β-Ga2O3 (C2/m), F on O's site next to Li on Ga's site, charge +1, spin 1, on the Ga site with 4 O at a mean 1.84 Å and the O site with 3 Ga at a mean 1.91 Å, about Cs symmetry, nucleus: Ga with 4 O at 1.82 to 1.89 Å, 1.89 Å from the atom with the most spin, mean of 2 alike by HSE06 hybrid DFT (remark: the isotropic part lacks core polarization) -> ⁶⁹Ga isotropic hyperfine coupling -39.4 MHz, axial hyperfine coupling constant b of ⁶⁹Ga (with A∥ = a + 2b) 0.62 MHz
amorphous phase of In-Ga-Zn-O with 4:1:1 cation stoichiometry, O atom (bonded to 3 In, 1 Ga and 1 Zn at 1.97 to 2.60 Å), quenched structure 5, no defects by r2SCAN meta-GGA (remark: such values missed their lab check; a learned potential made the glass) -> electric quadrupole coupling constant C_Q of the O-17 nucleus 1.83 MHz, asymmetry ηQ of the quadrupole coupling tensor 0.68
HF2⁻ attack on a Ti(OH)3-OTi(OH)3 cluster representing TiO2 with Ti–O bond rupture in aqueous medium, 3 extra explicit H2O, [etchant] = 1 M, incoming ligand coordinates to the metal first by r²SCAN-D4/SMD//B3LYP-D4 (remark: this method missed its lab check; the change with temperature is unreliable; the metal has fewer neighbors than in many solids, so may react far more easily than its film; the metal may hold too few waters; ωB97M-V's barriers on metals are below measured ones; forms with a further bridge, which can be much lower, were left out) -> log10 k (Eyring, per bond, k in s⁻¹, 80 °C, 1 M etchant) 7.2
Ru (P6_3/mmc), pair of off-center substitutional Cl atoms on Ru sites, 96 atoms in the defect-free supercell by PBEsol on rescaled r²SCAN geometries (remark: not checked against measurements; may include binding to the vacancy beside Cl; the two sharing one site, which wasn't tried, may be lower; only an order of magnitude, with no vibrational entropy) -> common logarithm of the equilibrium pair formation constant at 100 °C (pairs over the product of unbound solutes, each normalised per host atom, at infinite dilution) 14.8, common logarithm of the equilibrium pair formation constant at 400 °C (pairs over the product of unbound solutes, each normalised per host atom, at infinite dilution) 8.4
the reaction AlH2(dmap)* → AlH2* + dmap* on Al/Cu-terminated θ-CuAl2(101), dmap: 1-dimethylamino-2-propoxide by rev-vdW-DF2 (remark: this method puts whole depositions too far uphill; a bond is so stretched that an adsorbate may be little more than its pieces) -> ΔEr (each adsorbed species calculated separately) 0.34 eV
SiCl4* → SiCl3* + Cl* on Si-terminated ZrSi2(021) (c < a < b) by r²SCAN+rVV10//rev-vdW-DF2 (remark: the same calculation in rev-vdW-DF2 missed its lab check; DFT didn't follow the whole path) -> activation energy from the adsorbed reactant 0.36 eV, transition-state level on the energy profile, with the gas-phase reactant as zero -0.02 eV
In-Ga-O in the amorphous phase (In:Ga at. ratio 2:1), O atom (bonded to 1 In and 2 Ga; 3.45 Å from the defect) at an O vacancy (charge 0; the missing O was bonded to 3 In; nearest metals In at 1.6 Å, In at 1.9 Å, In at 2.3 Å, In at 3.3 Å and In at 3.5 Å) by r2SCAN meta-GGA (remark: not checked against measurements; a learned potential made the glass; with the core hole its sign may differ) -> initial-state contribution to the O 1s binding energy shift from the average over O atoms in the defect-free film -0.55 eV, initial-state contribution to the O 1s binding energy shift, referenced to the same atom with no defect present -0.28 eV
lone Ta adatom on 1.5% biaxially compressed Ir(111) by RPBE (remark: not checked against measurements) -> lowest-barrier direction's hop activation energy 0.529 eV
Ta4N3 (I4/mmm), La_{Ta} center, ordered-vacancy NaCl-type structure, most stable of the symmetry-inequivalent sites by PBEsol on r²SCAN geometries (remark: not checked against measurements) -> solution energy of La relative to bulk La and bulk Ta 1.60 eV
In-Zn-O in the amorphous phase (In:Zn at. ratio 2:1), free of defects by LAK ΔSCF on r²SCAN geometries (remark: such values missed their lab check; a learned potential made the glass) -> Δ(mean ΔBE O 1s − Zn 2p) vs crystalline ZnO, highest among 8 quenched samples -0.40 eV, 1σ variation of the shift in mean ΔBE(O 1s − Zn 2p) across 8 quenched models 0.08 eV
TiN/o-HfO2/TiN stack in short circuit ((001)-oriented Pca2_1 film, Ti-terminated (111) electrodes), 8 cation planes thick, rock-salt TiN strained to fit the film, abrupt single-domain model, polarization counted from cubic fluorite, with 1/2 O removed and 1/2 F added for each outermost cation at its top interface, at the bottom electrode by PBEsol on r²SCAN+rVV10 geometries (remark: the same calculation in r2SCAN+rVV10 missed its lab check; includes any change in the interface's bonding) -> change in the interfacial barrier EC − EF on ferroelectric switching (P away from minus toward the electrode) -0.22 eV
conversion of [Ge(C2O4)(OH)3(H2O)]⁻ by C2H2O4 into [Ge(C2O4)2(OH)(H2O)]⁻ plus 2 H2O in aqueous solution, ligand, in any protonation state: oxalate by DLPNO-CCSD(T)/CBS//B3LYP-D4 plus ωB97M-V/SMD solvation with no outer waters (remark: not checked against measurements, and ωB97M-V/SMD's mean absolute error on binding constants is 9.3 log units) -> log Keq at 25 °C 9.4
α-cristobalite SiO2(101) with 4.9 single silanols per nm², band of the bend of OH bonded to Hf (mixed with the bend of OH bonded to Hf and Si; one mode per cell) at the reacting site after the step Hf-O-H* + Zr(NMe2)4 → Hf-O-Zr(NMe2)3* + HNMe2 (earlier: HfCl4 binds at O-H and loses Cl as HCl, then H2O replaces the grafted group's Cl with OH, releasing HCl (three times)), 1.6 nm² cell by r²SCAN+rVV10 (remark: the product may have lower forms; less sure, as it couples to atoms that were held) -> share of the assigned vibration in the band 46 %
ZnGaInO4 (P2/m), (O_{i} + O_{i}) complex, ordered-cation model, N↑ − N↓ equivalent to 0 μB at q = +2 and 1 μB at q = +1, q = +2 not in its lowest-energy configuration but a metastable one by HISS (remark: a lower electronic state was found; one charge is never the lowest (negative U); the pair isn't bound at some charges; from an extrapolated curve; such values missed their lab check) -> lattice relaxation energy in charge state +1, starting from the relaxed structure of charge state +2 4.76 eV
an As vacancy near the interface of Al2O3 on cation-terminated In0.5Ga0.5As(001), 2.0 Å into the In0.5Ga0.5As from interface 1, the upper cation-terminated (001) face of In0.5Ga0.5As against Al2O3, at a site bonded to 2 Ga + 2 In by HSE06 hybrid DFT (remark: one site in one model; one charge is only metastable; includes a wider rearrangement of the stack; this method missed its lab check; includes rebonding) -> configuration coordinate displacement ΔQ for the +3/+1 transition 56.5 amu^½ Å
Nb4N3 (I4/mmm), K_{Nb} center, lowest-energy inequivalent site by r2SCAN meta-GGA -> QTAIM atomic charge q(K) 0.59 e, atomic magnetic moment of potassium 0 Bohr magnetons, relaxation volume 6.8 Å^3, shortest potassium-nitrogen distance 2.37 Å, shortest potassium-niobium distance 2.99 Å
the reaction Si3H8* → SiH3SiH2SiH2* + H* on Si-terminated CoSi2(111) precovered with 9.0 Cl per nm², 1.12 nm² cell by r²SCAN+rVV10//rev-vdW-DF2 (remark: the same calculation in rev-vdW-DF2 missed its lab check on clean surfaces' barriers; the surface itself rearranges; the layer rearranges into a higher form than its reference, and a lower one may exist; may include a further rebuilding of the surface; a lower path may have been missed) -> activation energy from the adsorbed reactant 2.07 eV, Ea of the reverse step, with the products adsorbed apart as the reference 1.63 eV, transition-state level on the energy profile, with the gas-phase reactant as zero 1.71 eV
B1 MgO, Ni_{Mg} center, charge -1, spin 1/2, about D2h symmetry, nucleus: Mg with 6 O at 2.05 to 2.11 Å, 4.2 Å from the atom with the most spin, mean of 2 alike by PBEsol on HSE06 geometries (remark: not a gapped ground state in this method) -> ²⁵Mg quadrupolar coupling constant CQ -1.64 MHz, Voronoi spin population of the atom 0.004 electrons
Ga-Zn-O in the amorphous phase (Ga:Zn at. ratio 5:1), Ga atom (bonded to 4 O; 2.41 Å from the defect) at interstitial H (charge +1; as a hydroxyl; nearest metals Ga at 2.4 Å, Ga at 2.5 Å, Ga at 2.9 Å, Ga at 3.1 Å and Zn at 3.3 Å) by HSE06 on r²SCAN geometries (remark: such values missed their lab check; a learned potential made the glass) -> ⁷¹Ga quadrupolar coupling constant C_Q -21.8 MHz
amorphous phase of In-Ga-Zn-O with 1:2:1 cation stoichiometry, O atom (neighbours Ga at 1.85 Å (which has 5 O), Zn at 1.93 Å (5 O), In at 2.06 Å (6 O)), defect-free quenched configuration #8, spectral broadening 1 eV, measured ZnO peak used as the energy calibration standard by LAK with a full core hole on r²SCAN geometries (remark: such values missed their lab check; a learned potential made the glass) -> O K-edge absorption threshold (taken at a cross-section of 0.25 Mb) 532.26 eV, O K-edge XAS centroid (528–548 eV) 538.45 eV, photon energy of the 1st of 2 absorption maxima at the oxygen K edge 534.3 eV, O K-edge absorption peak energy (2nd of 2 peaks) 545.8 eV
fluorinated (-111) surface of monoclinic HfO2 with 18.3 F atoms per nm², surface F atom (bonded to Hf; 0.5 Å below the adsorbate-free surface's top heavy atom) beside intact adsorbed NH3, at a coverage of 0.76/nm² by HSE06 ΔSCF on r²SCAN+rVV10 geometries (remark: its lab check passed, but had no case like this; the surface is metastable, as it has a lower form; a bond of the surface opens) -> F 1s BE (vs. E_vac of the adsorbate-free surface, one-point calibration to experiment) 691.20 eV
amorphous phase of In-Ga-Zn-O with 2:1:1 cation stoichiometry, O atom (bonded to 2 In, 1 Ga and 1 Zn at 1.91 to 2.21 Å), quenched structure 8, no defects by HSE06 on r²SCAN geometries (remark: such values missed their lab check; a learned potential made the glass; the sign means little, as η is near 1) -> electric quadrupole coupling constant C_Q of the O-17 nucleus 2.98 MHz
one H atom on free-standing single-layer 1H-MoS2 with an opposite-face S divacancy of minimal separation by transition-state theory on RPBE-D3(0) on r²SCAN+rVV10 geometries (remark: not checked against measurements; only between two bound sites, not for getting free; leaving the opening costs more; rough, by a factor of ten or more; no tunnelling) -> log₁₀(k/s⁻¹) for through-sheet barrier crossing from the landing site at 25 °C 6.1, log₁₀(k/s⁻¹) for through-sheet barrier crossing from the landing site at 400 °C 10.0
amorphous phase of In-Ga-Zn-O with 3:1:1 cation stoichiometry, Zn atom (bonded to 5 O; 2.06 Å from the defect) at an O vacancy with one H 4.0 Å away (charge -1; as H on metal; the missing O was bonded to 2 In and 2 Zn; the metals nearest to the vacant site are Ga at 1.6 Å, In at 1.6 Å, Zn at 2.1 Å, Ga at 3.2 Å and Zn at 3.4 Å) by HSE06 on r²SCAN geometries (remark: such values missed their lab check; a learned potential made the glass; it may ionize in a larger cell; metals trap two of the electrons, and in HSE06 such forms are almost never as stable as charge +1) -> ⁶⁷Zn NMR quadrupolar coupling parameter C_Q -37.2 MHz